DFT results

Task: estimate the r²SCAN+rVV10 result for R-3m CsICl2(10-11) on Fm-3m PbSe(110).
Answer: work of separation 0.638 J/m², shortest distance across 2.59 Å and interface dipole 1.40 eV

Task: estimate the r²SCAN+rVV10 result for rhombohedral NaRhO$_{2}$ (10-14) with a hexagonal BeO (10-10) overlayer, fit 3.
Answer: work of separation 1.02 J/m², shortest distance across 1.66 Å and interface dipole 0.636 eV

Task: estimate the r²SCAN+rVV10 result for cubic Mg$_{2}$Sn (111) with a cubic Ge (111) overlayer.
Answer: work of separation 1.15 J/m², shortest distance across 2.66 Å and interface dipole 1.58 eV

Q: What does r²SCAN+rVV10 give for Pnnm RuP2(101) on P42/nmc HfO2(001)?
A: The work of separation is 1.24 J/m², the shortest distance across is 1.70 Å and the interface dipole is 0.437 eV.